Calculated properties

Quantum ESPRESSO (PBE, equivalent core) predicts that the Si–CH2–Si dimer with HO on the left and NH2 on the right at +1% applied strain has a ΔEB(N 1s) of 0.41 eV and a ΔEB(Si 2p) of the right atom of 1.04 eV. RPBE predicts that the (111) surface of NbCuGa2 in P4/mmm has an E_ads(H) from RPBE of -0.43 eV. DFT (r2SCAN) predicts that TiBH in Cmcm has a mass per unit volume of 4.19 g cm⁻³, a ΔE vs. competing phases of 87 meV atom⁻¹, a cohesion energy of 5.15 eV atom⁻¹ and an electronic DOS g(EF) of 0.19 per eV per atom. Our DFT code (PBEsol) predicts that HfO2: the (−111) surface of monoclinic HfO2 with 2 Cl, 2 F and 2 H added, structure 645ec4 has an energy relative to the starting structure of -0.57 eV.